Computed values

DD-PBE0 on r²SCAN geometries predicts that an Ir atom inserted into amorphous SrTiO3 (total charge +3, EF halfway between the band edges, sample mean over cells with the metal at each cell's lowest-energy site) (remark: not checked against measurements; a learned potential made the glass) has a solution energy (against a free Ir atom) of -4.26 eV.
RPBE on r²SCAN geometries predicts that an Zr atom inserted into amorphous W2C (relaxation started from the biggest holes in the network, averaged over sites) (remark: not checked against measurements; a learned potential made the glass; an estimate, as the glass settled further at some sites) has a solution energy (against bulk Zr) of -0.19 eV.
r²SCAN predicts that an Ir atom occupying a Ta lattice site in hexagonal TaSi2 (#180) (remark: not checked against measurements) has a solution energy (against bulk Ir and bulk Ta) of 1.39 eV.
PBEsol on r²SCAN geometries predicts that a Ta interstitial defect in hexagonal HfB2 (#191) (remark: not checked against measurements; may not be converged with the cell's size; it pushes an atom of B off its site) has a solution energy (against bulk Ta) of 14.60 eV.
r²SCAN gives a substitutional Bi impurity in hexagonal Zr (#194) (remark: not checked against measurements) a solution energy (against bulk Bi) of -0.73 eV.
RPBE on r²SCAN geometries predicts that an Ir atom occupying a Ni lattice site in cubic NiSi2 (#225) (element-rich limits at μi = μi(pure element) or where a vacancy formation energy reaches zero, other compounds neglected) (remark: not checked against measurements) has a solution energy (Ni-rich, Ir from bulk Ir) of -0.70 eV and a solution energy (Si-rich, Ir from bulk Ir) of -1.64 eV.
RPBE on rescaled r²SCAN geometries gives a F interstitial defect in trigonal Nb2N (#162) (minimum-energy configuration, F uptake from F2 gas) (remark: not checked against measurements) a solution energy (without zero-point energy) of -0.03 eV and a solution energy (with zero-point energy from r2SCAN) of 0.02 eV.
r²SCAN+rVV10 on r²SCAN geometries gives a single Ir interstitial in low-density amorphous SiO2 (total charge +1, EF halfway between the band edges, sample mean over cells with the metal at each cell's lowest-energy site) (remark: not checked against measurements; the glass is a bond-switching model) a solution energy (against bulk Ir) of 5.85 eV and a solution energy (against a free Ir atom) of -1.73 eV.
r²SCAN predicts that a Ge atom occupying a Nb lattice site in hexagonal NbN (#187) (remark: not checked against measurements) has a solution energy (against bulk Ge and bulk Nb) of 4.96 eV.
RPBE on r²SCAN geometries predicts that a Pt atom occupying a C lattice site in orthorhombic Mo2C (#60) (remark: not checked against measurements) has a solution energy (against bulk Pt and diamond) of 5.08 eV.
DD-PBE0 on r²SCAN geometries predicts that a-SiOₓ, x = 1.75, with a single In interstitial (total charge +1, EF halfway between the band edges, sample mean over cells with the metal at each cell's lowest-energy site) (remark: not checked against measurements; the glass is a bond-switching model) has a solution energy (against a free In atom) of -1.21 eV.
RPBE on r²SCAN geometries predicts that a K atom occupying a Mo lattice site in cubic Mo3Al (#223) (remark: not checked against measurements) has a solution energy (against bulk K and bulk Mo) of 7.10 eV.
RPBE on rescaled r²SCAN geometries gives S bound to the Rh vacancy in orthorhombic RhSi (#62) (S with 4 Si and 1 Rh neighbors, including Rh vacancy formation, chemical potentials from gaseous S2 for S and the pure element for Rh) (remark: not checked against measurements) a solution energy (without zero-point energy) of 2.63 eV and a solution energy (with zero-point energy from r2SCAN) of 2.66 eV.
RPBE on rescaled r²SCAN geometries gives a P interstitial defect in hexagonal Ti (#194) (energetically favored site, phosphorus surrounded by 6 Ti, supplied by PH3 decomposition giving off H2) (remark: not checked against measurements) a solution energy (without zero-point energy) of -0.82 eV and a solution energy (with zero-point energy from r2SCAN) of -0.98 eV.
r²SCAN+rVV10 on rescaled r²SCAN geometries predicts that B bound to the Al vacancy in cubic PtAl2 (#225) (B with 3 Pt and 3 Al neighbors, incl. vacancy formation, μ_B from α-rhombohedral B, μ_Al from pure Al) (remark: not checked against measurements) has a solution energy (without zero-point energy) of 2.81 eV.
HSE06 on r²SCAN geometries gives an Ni atom inserted into amorphous Si4O5N2 (total charge +2, EF halfway between the band edges, sample mean over cells with the metal at each cell's lowest-energy site) (remark: not checked against measurements; a learned potential made the glass) a solution energy (against a free Ni atom) of -0.73 eV.
PBEsol on r²SCAN geometries gives a single W impurity in hydrogenated a-SiC with 42% H (total charge +1, EF halfway between the band edges, sample mean over cells with the metal at each cell's lowest-energy site) (remark: not checked against measurements; the glass is a bond-switching model; an electronic state is unsure) a solution energy (against bulk W) of 3.88 eV and a solution energy (against a free W atom) of -5.27 eV.
RPBE on rescaled r²SCAN geometries predicts that Ar bound to the Al vacancy in trigonal Ni2Al3 (#164) (the lowest of the inequivalent Al sites, Ar next to 5 Al and 2 Ni, host Ni displaced off the lattice sites, including the vacancy's formation, Ar taken from Ar gas, removed Al referred to the pure element) (remark: not checked against measurements) has a solution energy (without zero-point energy) of 6.21 eV and a solution energy (with zero-point energy from r2SCAN) of 6.24 eV.
RPBE on r²SCAN geometries predicts that a Ga atom occupying a Si lattice site in hexagonal Ti5Si3 (#193) (remark: not checked against measurements) has a solution energy (against bulk Ga and bulk Si) of 0.89 eV.
rev-vdW-DF2 on r²SCAN+rVV10 geometries gives one H2O molecule in non-crystalline GeSe2 (lowest-energy site in one cell, centered 2.76 Å from the nearest atom of the pristine glass, shortest contact H–Se 2.35 Å) (remark: not checked against measurements; a learned potential made the glass) a solution energy (from the free gas, negative if bound) of -0.56 eV.
HSE06 on r²SCAN geometries predicts that an Mo atom inserted into amorphous Ta3N5 (total charge +4, EF halfway between the band edges, sample mean over cells with the metal at each cell's lowest-energy site) (remark: not checked against measurements; a learned potential made the glass) has a solution energy (against a free Mo atom) of -8.07 eV.
r²SCAN gives Ga on Hf's site in HfC (Fm-3m) (rich limits set by the pure elements or spontaneous vacancies, ignoring other compounds) (remark: not checked against measurements) a solution energy (Hf-rich, Ga from bulk Ga) of 5.20 eV and a solution energy (C-rich, Ga from bulk Ga) of 3.76 eV.
r²SCAN predicts that an Si atom inserted into amorphous NbN (relaxation started from the biggest holes in the network, averaged over sites) (remark: not checked against measurements; a learned potential made the glass; the glass settled further at some sites) has a solution energy (against bulk Si) of 0.63 eV.
PBEsol on r²SCAN geometries gives an Zr atom inserted into amorphous Ru80P20 (relaxation started from the biggest holes in the network, averaged over sites) (remark: not checked against measurements; a learned potential made the glass) a solution energy (against bulk Zr) of -1.03 eV.
r²SCAN gives a B interstitial defect in hexagonal Ta2AlC (#194) (energetically preferred kick-out site, B on the C site with the C atom pushed off-lattice, B coordinated by 6 Ta, B2H6 as B source, H2 as by-product) (remark: not checked against measurements; the lowest interstitial has a host atom off its site, which may take a high barrier to reach; in the undisturbed crystal it would dissolve less, bind to vacancies more strongly and perhaps move faster) a solution energy (without zero-point energy) of 1.06 eV and a solution energy (with zero-point energy) of 0.75 eV.
r²SCAN predicts that Br bound to the N vacancy in tetragonal Ti2N (#136) (Br neighboring 6 Ti, incl. N vacancy formation, μ_Br from HBr with H2 as product, μ_N from pure N) (remark: not checked against measurements) has a solution energy (without zero-point energy) of 7.07 eV and a solution energy (with zero-point energy) of 7.09 eV.
RPBE on r²SCAN geometries gives interstitial Ti in MoP (P-6m2) (remark: not checked against measurements) a solution energy (against bulk Ti) of 5.46 eV.
r²SCAN predicts that a Cu atom occupying a Si lattice site in cubic RuSi (#221) (remark: not checked against measurements; may not be converged with the cell's size) has a solution energy (against bulk Cu and bulk Si) of 0.60 eV.
PBEsol on r²SCAN geometries predicts that an Ru atom inserted into amorphous Ge2As3Se5 (total cell charge 0, mean over cells of the lowest-energy site) (remark: not checked against measurements; a learned potential made the glass; the guest binds to a flaw of the glass in some cells; the glass settled further in some cells) has a solution energy (against bulk Ru) of -0.29 eV and a solution energy (against a free Ru atom) of -8.06 eV.
r²SCAN gives an extra Mo atom in amorphous SiO2 of ordinary density, built by bond switching (charge 0, mean over cells' lowest sites) (remark: not checked against measurements; the glass is a bond-switching model) a solution energy (against bulk Mo) of 4.70 eV and a solution energy (against a free Mo atom) of -0.92 eV.
PBEsol on rescaled r²SCAN geometries predicts that Br trapped at a vacancy of Co in CoAl (Pm-3m) (Br next to 8 Al and 6 Co, including the vacancy's formation, Br taken from Br2 gas, removed Co referred to the pure element) (remark: not checked against measurements; run without spin, though r2SCAN would give the crystal moments) has a solution energy (without zero-point energy) of 5.18 eV and a solution energy (with zero-point energy from r2SCAN) of 5.20 eV.
DD-PBE0 on r²SCAN geometries gives an extra Co atom in organosilicate glass (SiCOH) with CH2 as a quarter of its bridges (charge 0, mean over cells' lowest sites) (remark: not checked against measurements; the glass is a bond-switching model) a solution energy (against a free Co atom) of -0.77 eV.